DFT results

Within r²SCAN+D4, In2SeS (P-6m2) (-1% biaxial strain in the (0001) plane) is found to have an atomic volume of 28 Å3/atom.
Within HSE, CuCoSnSe4 (Imma) (+3% (001) biaxial strain) is found to have an a-axis lattice constant of 7.598 Å, a lattice parameter b of 7.765 Å, a lattice parameter c of 10.23 Å, a density of 6.132 g/cc, an average nearest-neighbor distance ⟨d_NN⟩ of 2.474 Å and a minimum distance from Se to its nearest neighbors of 2.416 Å.